Simulation summary

We ran r2SCAN meta-GGA on triclinic Ba₂V₂O₇ in P1̄, #2 and found that its magnetic moment is 0.00 μB per atom.
We ran r²SCAN+rVV10 on a (100)-oriented surface of orthorhombic K₂PdO₂ in Immm, #71 and found that its surface energy is 0.59 J/m².